| Formula | Space group | System | Method | Result |
|---|---|---|---|---|
| NiZn2O4 | Imma | -2.25% biaxial strain in the (010) plane, other dimensions held | PBEsol | E(ε) − E(0) 15.09 meV/atom; mean biaxial stress (tension positive) -10.01 GPa |
| monoclinic Rh3Co4Ni | #6 | under +2.25% shear between [100] and [010] | SevenNet-l3i5 (machine-learned potential) | E(ε) − E(0) 1.535 meV/atom; shear stress component 1.782 GPa |
| trigonal AgCuAu3Sn3 | #156 | (10-10) in-plane biaxial strain of -1.5% | PET-OMat-S (machine-learned potential) | E(ε) − E(0) 2.043 meV/atom; mean biaxial stress (tension positive) -1.049 GPa |
| monoclinic La3Fe2Ge4 | #12 | under +1.2% shear between [100] and [010] | MACE-MPA-0 (machine-learned potential) | E(ε) − E(0) 0.459 meV/atom; shear stress component 0.558 GPa |